At the r2SCAN-D4/SMD//B3LYP-D4 level, the oxidation reaction between H2O2(aq) and the silicon-carbon bond of Si(OH)2F-CH3 (cluster representation of a low-permittivity organosilicate) (3 further explicit waters, etchant at 1 mol/L, an alternative to the lowest path found, multistep oxidation) (remark: this method missed its lab check) shows a Δ‡G at 25 °C (greatest increase from the reactants or any preceding local minimum) of 104.5 kJ mol⁻¹.
At the r2SCAN-D4/SMD//B3LYP-D4 level, oxalic acid cleavage of the Al-N bond in Al(OH)2(H2O)-NHAl(OH)2(H2O), a cluster model of AlN, in aqueous solution (3 further explicit waters, etchant at 1 mol/L, a path on which the metal first binds the new group) (remark: this method missed its lab check; the metal has fewer neighbors than in many solids, so may react far more easily than its film; the metal may hold too few waters; ωB97M-V's barriers on metals are below measured ones; forms with a further bridge, which can be much lower, were left out) shows a Δ‡G at 25 °C (greatest increase from the reactants or any preceding local minimum) of 68.5 kJ mol⁻¹ and a base-10 logarithm of the per-bond Eyring rate in s⁻¹ at 25 °C and an etchant concentration of 1 mol L⁻¹ of 0.8.
According to ωB97M-V/C-PCM//B3LYP-D4, H3PO4 attack on a Si(OH)2F-OSi(OH)3 cluster representing SiO2 with Si–O bond rupture in aqueous medium (6 further explicit waters, etchant at 1 mol/L, associative path) (remark: this method missed its lab check) has a Δ‡G at 25 °C (greatest increase from the reactants or any preceding local minimum) of 69.0 kJ mol⁻¹ and a base-10 logarithm of the per-bond Eyring rate in s⁻¹ at 25 °C and an etchant concentration of 1 mol L⁻¹ of 0.7.
According to r2SCAN-D4/SMD//B3LYP-D4, aqueous-phase Ge-O bond scission by HF in the SiGe oxide model cluster Ge(OH)3-OSiH3 (4 further explicit waters, etchant at 1 mol/L, associative path) (remark: this method missed its lab check) has a Δ‡G at 25 °C (greatest increase from the reactants or any preceding local minimum) of 30.4 kJ mol⁻¹ and a base-10 logarithm of the per-bond Eyring rate in s⁻¹ at 25 °C and an etchant concentration of 1 mol L⁻¹ of 7.5.
At the ωB97M-V/C-PCM//B3LYP-D4 level, the wet-etch step in which aqueous HF2⁻ breaks the Si-Ge bond of the SiGe cluster model SiH2(GeH3)-GeH3 (6 further explicit waters, etchant at 1 mol/L, associative path) (remark: this method missed its lab check; rough, as its top isn't a saddle; ωB97M-V's barriers for Ge and SiGe are far above those from measured etch rates) shows a Δ‡G at 25 °C (greatest increase from the reactants or any preceding local minimum) of 92.0 kJ mol⁻¹ and a base-10 logarithm of the per-bond Eyring rate in s⁻¹ at 25 °C and an etchant concentration of 1 mol L⁻¹ of -3.3.
According to ωB97M-V/C-PCM//B3LYP-D4, the aqueous cleavage of the Si-H bond of Si(SiH3)3-H (a cluster model of silicon) by water (2 further explicit waters, in pure water, direct path with no adduct) (remark: this method missed its lab check) has a Δ‡G at 25 °C (greatest increase from the reactants or any preceding local minimum) of 164.1 kJ mol⁻¹ and a lg(k/s⁻¹) per bond from Eyring theory in pure H2O at 25 °C of -16.0.
According to ωB97M-V/SMD//B3LYP-D4, the Sn(OH)3-OZn(OH)(H2O)2 cluster (model of an In-, Ga-, Zn- or Sn-based oxide such as IGZO or ITO) undergoing Sn-O bond cleavage by HF in aqueous solution (3 further explicit waters, etchant at 1 mol/L, an alternative to the lowest path found, a path on which the metal first binds the new group) (remark: this method missed its lab check; the metal has fewer neighbors than in many solids, so may react far more easily than its film; the metal may hold too few waters; ωB97M-V's barriers on metals are below measured ones; forms with a further bridge, which can be much lower, were left out) has a Δ‡G at 25 °C (greatest increase from the reactants or any preceding local minimum) of 62.7 kJ mol⁻¹.
According to LC-ωPBE-D3(BJ)/SMD//B3LYP-D4, the aqueous cleavage of the Ge-O bond of GeH(GeH3)2-OH (a cluster model of germanium) by OH⁻ (3 further explicit waters, etchant at 1 mol/L, associative path) (remark: this method missed its lab check) has a Δ‡G at 25 °C (greatest increase from the reactants or any preceding local minimum) of 40.3 kJ mol⁻¹ and a base-10 logarithm of the per-bond Eyring rate in s⁻¹ at 25 °C and an etchant concentration of 1 mol L⁻¹ of 5.7.
According to r2SCAN-D4/SMD//B3LYP-D4, the aqueous cleavage of the Si-Si bond of SiH(OH)-SiH2 in the ring SiH(OH)(SiH2)5 (a cluster model of amorphous silicon) by HF (3 further explicit waters, etchant at 1 mol/L, associative path) (remark: this method missed its lab check) has a Δ‡G at 25 °C (greatest increase from the reactants or any preceding local minimum) of 78.6 kJ mol⁻¹ and a base-10 logarithm of the per-bond Eyring rate in s⁻¹ at 25 °C and an etchant concentration of 1 mol L⁻¹ of -1.0.
According to LC-ωPBE-D3(BJ)/SMD//B3LYP-D4, HCl attack on a Sc(OH)F(H2O)-OSc(OH)2(H2O) cluster representing Sc2O3 with Sc–O bond rupture in aqueous medium (3 further explicit waters, etchant at 1 mol/L, its parts already together, an alternative to the lowest path found, a path on which the metal first binds the new group) (remark: this method missed its lab check; the metal has fewer neighbors than in many solids, so may react far more easily than its film; the metal may hold too few waters; ωB97M-V's barriers on metals are below measured ones; forms with a further bridge, which can be much lower, were left out) has a Δ‡G at 25 °C (greatest increase from the reactants or any preceding local minimum) of 53.8 kJ mol⁻¹.
According to ωB97M-V/C-PCM//B3LYP-D4, the breaking of the Si-O bond in a cluster model of SiO2, Si(OSiH3)F2-OSiH3, on reaction with F⁻ in the aqueous phase (2 further explicit waters, etchant at 1 mol/L, associative path) (remark: this method missed its lab check) has a Δ‡G at 25 °C (greatest increase from the reactants or any preceding local minimum) of 62.2 kJ mol⁻¹ and a base-10 logarithm of the per-bond Eyring rate in s⁻¹ at 25 °C and an etchant concentration of 1 mol L⁻¹ of 1.9.
At the ωB97M-V/C-PCM//B3LYP-D4 level, Si-H cleavage by HF2⁻(aq) in Si(SiH3)3-H (cluster model for Si) (4 further explicit waters, etchant at 1 mol/L, associative path) (remark: this method missed its lab check) shows a Δ‡G at 25 °C (greatest increase from the reactants or any preceding local minimum) of 99.7 kJ mol⁻¹ and a base-10 logarithm of the per-bond Eyring rate in s⁻¹ at 25 °C and an etchant concentration of 1 mol L⁻¹ of -4.7.
According to r2SCAN-D4/SMD//B3LYP-D4, Nb–N bond breaking by acid (H3O⁺) hydrolysis at an oxidized niobium nitride surface in water (cluster model: NbO(OH)2-NHNbO(OH)2) (3 further explicit waters, etchant at 1 mol/L, hydrolysis) (remark: this method missed its lab check; the metal has fewer neighbors than in many solids, so may react far more easily than its film; the metal may hold too few waters; ωB97M-V's barriers on metals are below measured ones; forms with a further bridge, which can be much lower, were left out) has a Δ‡G at 25 °C (greatest increase from the reactants or any preceding local minimum) of 25.1 kJ mol⁻¹ and a base-10 logarithm of the per-bond Eyring rate in s⁻¹ at 25 °C and an etchant concentration of 1 mol L⁻¹ of 8.4.
At the r2SCAN-D4/SMD//B3LYP-D4 level, the Si–H bond of SiH(NH2)2–H, a polysilazane or hydrogen-rich nitride cluster model, cleaved by OH⁻ in water (3 further explicit waters, etchant at 1 mol/L, associative path) (remark: this method missed its lab check) shows a Δ‡G at 25 °C (greatest increase from the reactants or any preceding local minimum) of 48.6 kJ mol⁻¹ and a base-10 logarithm of the per-bond Eyring rate in s⁻¹ at 25 °C and an etchant concentration of 1 mol L⁻¹ of 4.3.
At the ωB97M-V/SMD//B3LYP-D4 level, aqueous Hf–N bond cleavage by H2O in Hf(OH)3-NHHf(OH)3 (oxidized Hf nitride surface cluster) (3 further explicit waters, in pure water, hydrolysis) (remark: this method missed its lab check; the metal has fewer neighbors than in many solids, so may react far more easily than its film; the metal may hold too few waters; ωB97M-V's barriers on metals are below measured ones; forms with a further bridge, which can be much lower, were left out) shows a Δ‡G at 25 °C (greatest increase from the reactants or any preceding local minimum) of 68.6 kJ mol⁻¹ and a lg(k/s⁻¹) per bond from Eyring theory in pure H2O at 25 °C of 0.8.
According to PBE0-D3(BJ)/SMD//B3LYP-D4, neutral Ga–N bond hydrolysis in GaF2(H2O)–NHGa(OH)2(H2O) (GaN cluster model) in water (3 further explicit waters, in pure water, hydrolysis) (remark: this method missed its lab check; the metal has fewer neighbors than in many solids, so may react far more easily than its film; the metal may hold too few waters; ωB97M-V's barriers on metals are below measured ones; forms with a further bridge, which can be much lower, were left out) has a Δ‡G at 25 °C (greatest increase from the reactants or any preceding local minimum) of 54.7 kJ mol⁻¹ and a lg(k/s⁻¹) per bond from Eyring theory in pure H2O at 25 °C of 3.2.
At the PBE0-D3(BJ)/SMD//B3LYP-D4 level, HF attack on a Ge(SiH3)(OH)F-SiH3 cluster representing SiGe with Ge–Si bond rupture in aqueous medium (3 further explicit waters, etchant at 1 mol/L, associative path) (remark: this method missed its lab check; ωB97M-V's barriers for Ge and SiGe are far above those from measured etch rates) shows a Δ‡G at 25 °C (greatest increase from the reactants or any preceding local minimum) of 155.3 kJ mol⁻¹ and a base-10 logarithm of the per-bond Eyring rate in s⁻¹ at 25 °C and an etchant concentration of 1 mol L⁻¹ of -14.4.
At the LC-ωPBE-D3(BJ)/SMD//B3LYP-D4 level, silicon-germanium bond oxidation by an aqueous etchant of H2O2 plus HCl in the SiH2(OH)-GeH3 cluster used to model SiGe (3 further explicit waters, etchant at 1 mol/L, its parts already together, multistep oxidation) (remark: this method missed its lab check; ωB97M-V's barriers for Ge and SiGe are far above those from measured etch rates) shows a Δ‡G at 25 °C (greatest increase from the reactants or any preceding local minimum) of 104.4 kJ mol⁻¹ and a log10(k_Eyring/s⁻¹) per bond at 25 °C with 1 mol/L pre-associated etchant of -5.5.
According to r2SCAN-D4/SMD//B3LYP-D4, W–N bond breaking by HF2⁻(aq) in the WO2(OH)-NHWO2OH cluster model of an oxidized W nitride surface (3 further explicit waters, etchant at 1 mol/L, an alternative to the lowest path found, a path on which the metal first binds the new group) (remark: this method missed its lab check; the metal has fewer neighbors than in many solids, so may react far more easily than its film; the metal may hold too few waters; ωB97M-V's barriers on metals are below measured ones; forms with a further bridge, which can be much lower, were left out) has a Δ‡G at 25 °C (greatest increase from the reactants or any preceding local minimum) of 33.4 kJ mol⁻¹.
At the LC-ωPBE-D3(BJ)/SMD//B3LYP-D4 level, the aqueous cleavage of the Zr-O bond of ZrF3-OZr(OH)3 (a cluster model of ZrO2) by OH⁻ (3 further explicit waters, etchant at 1 mol/L, hydrolysis) (remark: this method missed its lab check; the metal has fewer neighbors than in many solids, so may react far more easily than its film; the metal may hold too few waters; ωB97M-V's barriers on metals are below measured ones; forms with a further bridge, which can be much lower, were left out) shows a Δ‡G at 25 °C (greatest increase from the reactants or any preceding local minimum) of 64.5 kJ mol⁻¹ and a base-10 logarithm of the per-bond Eyring rate in s⁻¹ at 25 °C and an etchant concentration of 1 mol L⁻¹ of 1.5.
According to PBE0-D3(BJ)/SMD//B3LYP-D4, HF attack on a Si(OH)2F-OSiH3 cluster representing SiO2 with Si–O bond rupture in aqueous medium (6 further explicit waters, etchant at 1 mol/L, an alternative to the lowest path found, associative path) (remark: this method missed its lab check) has a Δ‡G at 25 °C (greatest increase from the reactants or any preceding local minimum) of 42.5 kJ mol⁻¹.
At the ωB97M-V/C-PCM//B3LYP-D4 level, the aqueous oxidation of the Si-Si bond of SiH(NH2)2-SiH3 (a cluster model of silicon-rich nitride) by HO2⁻ (3 further explicit waters, etchant at 1 mol/L, an alternative to the lowest path found, multistep oxidation) (remark: this method missed its lab check) shows a Δ‡G at 25 °C (greatest increase from the reactants or any preceding local minimum) of 52.5 kJ mol⁻¹.
At the ωB97M-V/C-PCM//B3LYP-D4 level, the wet-etch step in which aqueous HF2⁻ breaks the Ge-O bond of the GeO2 cluster model Ge(OH)3-OGe(OH)3 (4 further explicit waters, etchant at 1 mol/L, associative path) (remark: this method missed its lab check) shows a Δ‡G at 25 °C (greatest increase from the reactants or any preceding local minimum) of 19.3 kJ mol⁻¹ and a base-10 logarithm of the per-bond Eyring rate in s⁻¹ at 25 °C and an etchant concentration of 1 mol L⁻¹ of 9.4.
At the LC-ωPBE-D3(BJ)/SMD//B3LYP-D4 level, neutral W–O bond hydrolysis in WO2(OH)–OWO2OH (WO3 cluster model) in water (no further explicit waters, etchant at 1 mol/L, hydrolysis) (remark: this method missed its lab check; the metal has fewer neighbors than in many solids, so may react far more easily than its film; the metal may hold too few waters; ωB97M-V's barriers on metals are below measured ones; forms with a further bridge, which can be much lower, were left out) shows a Δ‡G at 25 °C (greatest increase from the reactants or any preceding local minimum) of 27.8 kJ mol⁻¹ and a lg(k/s⁻¹) per bond from Eyring theory in pure H2O at 25 °C of 7.9.